Computed values

compound, space group, case, theory, remark, result
Ca3La3Pb2, R-3m, -, DFT-PBEsol, -, density of states within about 0.4 eV of the Fermi level 0.859 states/eV per atom
ordered Zr0.5Ti0.5Si, #31, -, DFT-PBE, -, density of states within about 0.4 eV of the Fermi level 0.383 states/eV per atom
Nb3CN2, #139, "Ta_Nb defect (next to 1 C and 5 N), 16.7% Ta-doped", DFT (LDA), doubtful, density of states within about 0.4 eV of the Fermi level 0.463 states/eV per atom
ordered Hf0.25Zr0.25Ti0.5Se2, #156, -, r²SCAN+D3(BJ), -, density of states within about 0.4 eV of the Fermi level 0.197 states/eV per atom
InAl2N2P, #156, -, DFT (LDA), -, density of states within about 0.4 eV of the Fermi level 0.072 states/eV per atom
IrPtCu2Al8, #21, "Si_Al defect (next to 11 Al, 2 Cu and 2 Ir), site fraction 1/24", DFT-PBEsol, -, density of states within about 0.4 eV of the Fermi level 0.390 states/eV per atom
ordered NiGe0.25Si0.75, #38, "Al_Si defect (6-fold site), 8.33% Al-doped", DFT-PBEsol, -, density of states within about 0.4 eV of the Fermi level 0.273 states/eV per atom
pyrite-type silicon diarsenide, #205, -, DFT-PBE, -, density of states within about 0.4 eV of the Fermi level 0.230 states/eV per atom
Hf3Ti2N5, Immm, "C substituting for N (site 3 of 3), 20% C", DFT-PBE, -, density of states within about 0.4 eV of the Fermi level 0.349 states/eV per atom
ordered HfS0.5SeTe0.5, #156, -, r²SCAN+rVV10, doubtful, density of states within about 0.4 eV of the Fermi level 0.118 states/eV per atom
WGeSi, I4mm, "neutral Ge vacancy, 27-atom cell", DFT-PBE, -, density of states within about 0.4 eV of the Fermi level 0.335 states/eV per atom
TaSnS2, #194, "V_Ta⁰ defect, 32-atom host supercell", DFT-r2SCAN, -, density of states within about 0.4 eV of the Fermi level 0.312 states/eV per atom
PdIr3Si4, #6, -, DFT-PBE, -, density of states within about 0.4 eV of the Fermi level 0.235 states/eV per atom
Hf2CN, P-1, "Mo substituting for Hf (next to 2 C and 4 N), 1 in 16", DFT-PBEsol, -, density of states within about 0.4 eV of the Fermi level 0.219 states/eV per atom
Zr2CN, R-3m, "Si substituting for C, 1 in 8", r²SCAN+SOC, -, density of states within about 0.4 eV of the Fermi level 0.274 states/eV per atom
CoPdSi, #189, -, DFT-r2SCAN, -, density of states within about 0.4 eV of the Fermi level 0.495 states/eV per atom; spin polarisation near the Fermi level -57.28 %; largest spin moment on one atom 1.122 μB
ordered Hf0.8Ti0.2C, #166, "B_C defect (site 3 of 3), 20% B-doped", SCAN, -, density of states within about 0.4 eV of the Fermi level 0.174 states/eV per atom
LaCoAl4, #51, "Al_Co⁰ defect, 24-atom host supercell", RPBE, -, density of states within about 0.4 eV of the Fermi level 0.443 states/eV per atom
LaNiBN, #129, "Zn_Ni defect, site fraction 1/8", DFT-r2SCAN, -, density of states within about 0.4 eV of the Fermi level 0.427 states/eV per atom
ordered Sn0.25Ge1.75C, #8, -, DFT-PBE, -, density of states within about 0.4 eV of the Fermi level 0.139 states/eV per atom
Mg6CuSb, Amm2, -, rSCAN, -, density of states within about 0.4 eV of the Fermi level 0.309 states/eV per atom
W2MoN3, P-6m2, "neutral Mo vacancy, under +2% of biaxial strain in the (0001) plane, 24-atom cell", DFT (LDA), -, density of states within about 0.4 eV of the Fermi level 0.460 states/eV per atom
Ti2CoNiSi2, P21/m, -, revPBE, -, density of states within about 0.4 eV of the Fermi level 0.722 states/eV per atom
TiV4Si3, #140, -, DFT-r2SCAN, -, density of states within about 0.4 eV of the Fermi level 0.783 states/eV per atom
PdFe, #166, "Mn_Fe defect, 25% Mn-doped", SCAN, -, density of states within about 0.4 eV of the Fermi level 0.794 states/eV per atom; spin polarisation near the Fermi level -67.30 %; net spin moment of the cell 14.79 μB; largest spin moment on one atom 3.949 μB
FeSe, -, "P substituting for Se in a sheet, 5.56% P", DFT (LDA), doubtful, density of states within about 0.4 eV of the Fermi level 0.763 states/eV per atom
LaYSi, #139, "V_Y⁰ defect, 30-atom host supercell", DFT-PBE, -, density of states within about 0.4 eV of the Fermi level 0.953 states/eV per atom
Pd5CdAs, #123, "Si_As defect, site fraction 1/4", DFT-PBE, -, density of states within about 0.4 eV of the Fermi level 0.414 states/eV per atom
SrCu2Sb2, P4/nmm, -, DFT-PBEsol, -, density of states within about 0.4 eV of the Fermi level 0.281 states/eV per atom
K, Fm-3m, -, DFT-PBE, -, density of states within about 0.4 eV of the Fermi level 0.806 states/eV per atom
Ta2TiVB4, #10, -, DFT-PBE, -, density of states within about 0.4 eV of the Fermi level 0.262 states/eV per atom
Pt2B, P63/mmc, -, DFT-PBEsol, -, density of states within about 0.4 eV of the Fermi level 0.504 states/eV per atom